DFT results

vapor-phase elimination of atomic Br from YCl2Br to give YCl2 | r2SCAN-D4//ωB97X-D3(BJ) (remark: not checked against measurements) | D_0: 4.70 eV
single nickel atom adsorbed on the Al/Ni-terminated (110) face of NiAl in the CsCl structure, ideal cut | RPBE (remark: the same calculation in r2SCAN missed its lab check on pure metals' adatoms) | migration barrier along [001]: 0.42 eV | Q∥ (E_f + Em) for diffusion parallel to [001], stoichiometric crystal at 300 °C: 1.67 eV | migration energy Em for motion across [001]: 0.42 eV | E_f + Em, diffusion ⊥ [001], stoichiometric, 300 °C: 1.67 eV
silicon, H_i-V_Si associate, net spin 0 μB at charge +1 and 1 μB at charge 0 | HSE06 | mass-weighted structural difference ΔQ = (Σ mi ΔR_i²)^½ between charge states +1 and 0: 1.87 amu^½ Å | largest shift in atomic position between the relaxed +1 and 0 charge states: 0.21 Å
an O vacancy near the interface of amorphous Al2O3 on amorphous InGa3Zn2O8, 3.2 Å into the amorphous Al2O3 from interface 1, at a site bonded to 4 Al | HSE06 (remark: one site in one model; one charge is only metastable; a lower structure may be missing; this method missed its lab check) | Et − Ev (+2/+1), a-InGa3Zn2O8: 4.27 eV | separation between the amorphous InGa3Zn2O8 conduction-band edge and the +2/+1 trap level, EC − Et: -1.41 eV | Et − Ev (+2/+1), a-Al2O3: 3.96 eV | separation between the amorphous Al2O3 conduction-band edge and the +2/+1 trap level, EC − Et: 1.48 eV | Et − Ev (+2/0), a-InGa3Zn2O8: 4.09 eV | separation between the amorphous InGa3Zn2O8 conduction-band edge and the +2/0 trap level, EC − Et: -1.23 eV